Calculated properties

Within ωB97X-D3(BJ), the pre-reaction complex of the gas-phase ligand exchange RuF5 + SiH3N(CH3)2 → Ru(N(CH3)2)F4 + SiH3F (S = 3/2) is found to have a ruthenium–fluorine distance for the bond that the reaction cleaves of 1.86 Å, a ruthenium-fluorine bond order from Mayer analysis for the bond that the reaction breaks of 0.81, a silicon–nitrogen distance for the bond that the reaction cleaves of 1.82 Å, a silicon-nitrogen bond order from Mayer analysis for the bond that the reaction breaks of 0.82, a ruthenium–nitrogen distance for the bond that the reaction forms of 2.13 Å and a MBO(Ru–N) for the bond formed during the reaction of 0.56.